First-principles data

Within r2SCAN+rVV10, monolayer AlInS2Se in the α-In2Se3 structure (bottom to top: S-Al-Se-In-S) (polar form with its fourfold metal at the bottom, uniform polarization reversal at fixed lattice, starting from fourfold metal below and sixfold above, s = path length over all atoms) (remark: not checked against measurements) is found to have an electrostatic potential step at s = 4.7 Å (vacuum above minus below) of 1.56 V.